| crystal | space group | system | method | result | experiment |
|---|---|---|---|---|---|
| CuAlAsI | No. 160 | - | PBE+D3 | E_f -0.05 eV atom⁻¹ | - |
| MgCd4ZnS6 | No. 156 | (10-10) in-plane biaxial strain of -1.2% | HSE06@PBE | calculated band-gap energy 2.33 eV | - |
| TaNb3N4 | No. 42 | - | TPSS | calculated band-gap energy 0.00 eV | - |
| YLuSi2O7 | No. 12 | - | MACE-MPA-0 (machine-learned potential) | Voigt–Reuss–Hill shear modulus 63.52 GPa; VRH-averaged elastic modulus E 165.8 GPa; highest Γ-point phonon frequency of the simulation cell 1050 1/cm; relative energy vs. C2 ordering 0.894 meV atom⁻¹; Hill-averaged Poisson ratio 0.305; polycrystalline longitudinal sound velocity 6.741 km s⁻¹ | - |
| Cd3SeTe2 | P3m1 | P3m1 order with 33% unlike pairs | PET-OMAD-S+D3(BJ) (machine-learned potential) | E_f -0.32 eV atom⁻¹ | - |
| MgZn4SeTe4 | Imm2 | - | PET-MAD-S 1.6+D3(BJ) (machine-learned potential) | atomic volume 27.7 Å³/atom | - |
| corundum-type In2O3 | No. 167 | - | HSEsol | calculated E_g^dir 2.621 eV | In2O3 (cubic, Ia-3): band gap 2.8 eV (direct) |
| HfTiSe4 | P21/m | - | DFT (PBEsol) | min. optical phonon freq. at Γ (imag. as negative) 39.80 1/cm | - |